Calculated properties

crystal & symmetry & functional & energy of formation [eV/atom] & experiment \\
\hline
Mo3Re5 & #155 & r2SCAN & 0.04 & - \\
TaGeAs & #129 & r2SCAN & -0.39 & - \\
PtTiO4 & Cmmm & r2SCAN+U & -2.00 & - \\
Ag2Ni3Mn3FePt(AsO4)2(PO4)4 & #5 & r2SCAN+U & -1.82 & - \\
YRuO4 & P21/c & r2SCAN & -2.30 & - \\
WONI & #62 & r2SCAN+rVV10 & -0.92 & - \\
HfWC2 & #194 & r2SCAN & -0.61 & - \\
PdCu6Zn & Fm-3m & r2SCAN & -0.08 & - \\
Sc5GaS4 & #87 & r2SCAN & -1.83 & - \\
SiB2O5 & P212121 & r2SCAN & -2.64 & - \\
ordered AgI0.5Br0.5 & #122 & r2SCAN+rVV10 & -0.30 & - \\
(S4)(S6)(As4O6)2 & #8 & HSE06+D3 & -0.72 & - \\
Ca4Ta2O9 & #165 & r2SCAN & -3.33 & - \\
ScPdZn & #63 & r2SCAN & -0.74 & - \\
Li5Nb5WO18 & P3 & r2SCANh & -2.73 & - \\
Pt2GaGe3 & #115 & r2SCAN & -0.40 & - \\
CsRbSnSiTe4 & #14 & r2SCAN+rVV10 & -0.70 & - \\
PrNiZnAl3 & #187 & r2SCAN & -0.52 & - \\
Na2LiAu2Sn2 & P-4m2 & r2SCAN & -0.34 & - \\
Pr22ThOs7Tl4 & #36 & r2SCAN & -0.22 & - \\
MnNi2Al3 & #164 & r2SCAN & -0.50 & - \\
VMoC2 & P63/mmc & r2SCAN & -0.29 & - \\
β-As2Te3 & #166 & optB86b-vdW & -0.01 & As2Te3 (C2/m): formation enthalpy = -9 kcal/mol (298 K) \\
Ba3PdO4 & Pnma & r2SCAN+rVV10 & -2.34 & - \\